We ran r2SCAN on Cd substituting for Al (13-fold site) in Ti2RuNi2Al5 (P4/mmm) (1 in 20) and found that its lattice constant a is 2.906 Å, its lattice constant c is 16.58 Å, its mean distance from the doped site to its 13 nearest neighbours is 2.808 Å and its change in volume per atom is 0.853 %.
When ruthenium replacing iridium (Ru_Ir) in SrLaIr2Ga2 (P-3m1, No. 164) (1 in 8) is calculated with HSE06, the substitution energy is 1.1 eV.
We ran optB88-vdW on Ca6Pd5Ag (Cmmm, No. 65) and found that its density of states within about 0.4 eV of the Fermi level is 0.343 states/eV per atom.
When germanium replacing cadmium (Ge_Cd) in wurtzite CdS (P6_3mc, No. 186) (1 in 18) is calculated with r2SCAN, the lattice constant a is 4.169 Å, the lattice constant c is 6.787 Å, the mean distance from the doped site to its 4 nearest neighbours is 2.604 Å and the change in volume per atom is 0.550 %.